{"compound": "Sc2TiInO", "space_group": "P4/mmm", "method": "HSE06 hybrid DFT", "remark": "without LO-TO splitting", "top zone-centre optical mode [cm-1]": 536}
{"compound": "rhombohedral ordered AlP0.5Sb0.5", "space_group": "R3m, rhombohedral", "method": "HSE06 hybrid DFT", "remark": "without LO-TO splitting", "top zone-centre optical mode [cm-1]": 440}
{"compound": "monoclinic ordered Hg0.5Cd0.5Se0.75Te0.25", "space_group": "Pm, monoclinic", "method": "GGA-PBEsol", "remark": "without LO-TO splitting", "top zone-centre optical mode [cm-1]": 186}
{"compound": "tetragonal CaRbCsH4", "space_group": "I4mm, tetragonal", "system": "+4.5% shear strain between [100] and [001]", "method": "GGA-PBEsol", "remark": "without LO-TO splitting", "top zone-centre optical mode [cm-1]": 1116}